C2* → 2 C* on the Ru(0001) surface was studied in rev-vdW-DF2 (remark: not checked against measurements), where its Δ_rE for separately adsorbed species equals -0.74 eV.